Computed values

According to ωB97M-V//ωB97X-D3(BJ), the electron-induced dipolar dissociation of gaseous GaH2 into H⁻ and GaH⁺ (remark: not checked against measurements) has a thermochemical threshold energy at 0 K of 9.31 eV.